Calculated properties

crystal	symmetry	case	expt.	method	remark	result
Os₃Ir₇Al₁₁ intermetallic	Cmmm, #65	(1 0 0) facet	-	r²SCAN	-	ΔE_CO* (r2SCAN) -0.87 eV
GdGe₁₄NaO₄₈Ti₁₆	R3, #146	-	-	r²SCAN+U+rVV10	-	D_calc 4.25 g/cm³; energy relative to competing phases 127 meV/atom
Ca₄PdO₅ (calcium palladium oxide)	I4/m, #87	-	-	r²SCAN+rVV10	-	largest atom-resolved magnetic moment 1.12 μB; volume magnetization μ0M 0.00 T; energy of the lowest non-ferromagnetic order relative to the ferromagnetic state -150 meV per magnetic atom
Sr2ThSi4O12	P4/nbm	-	-	r²SCAN	-	cell volume per atom 13.8 Å³/atom
Ba3Y2Hf2Si16N28	P3m1	-	-	r²SCAN	-	G-modulus 125 GPa; Young's modulus E 309 GPa
Y4Al4O11	P1	-	-	evGW0	-	calculated energy band gap 3.73 eV
Pd₇Te₃ (palladium telluride)	C2/m, #12	(1 1 2̄) facet	-	r²SCAN	-	electron work function 4.72 eV
Nb3Mo18Tc4S47	P31m	-	-	r²SCAN+rVV10	-	enthalpy of formation -0.96 eV/atom
Ni₃₇B₃₆ (nickel boride)	C2, #5	-	-	r²SCAN	-	magnetic moment per atom 0.00 μ_B/atom
InTiNbO5	Pnma	no spin	-	r²SCAN	-	D_calc 4.87 g/cm³; E_coh 6.12 eV/atom
Ca₂MgRe₃ intermetallic	P6₃/mmc, #194	-	-	r²SCAN	-	enthalpy of formation 0.23 eV/atom
Sc₂Ru intermetallic	I4/mmm, #139	-	-	r²SCAN	-	G-modulus 50 GPa; Young's modulus E 125 GPa
Mn2C	Pbcn	(121) surface	-	r²SCAN	-	surface energy 1.87 J/m^2
CaHf31C16N16	R3m	(10-11) surface	-	r²SCAN	on the CaHf7C4N4 side of (10−11), C next to Hf, H to C	DFT-r2SCAN energy of side-by-side CH₄ dissociation products 0.04 eV
protoenstatite (magnesium metasilicate)	-	-	formation enthalpy -3086.2 kJ/mol for Mg2Si2O6 (protoenstatite, 298 K)	HSE	-	enthalpy of formation -2.93 eV/atom
Mn₅As₄ (manganese arsenide)	Cmc2₁, #36	-	-	r²SCAN	-	magnetic moment per atom 0.41 μ_B/atom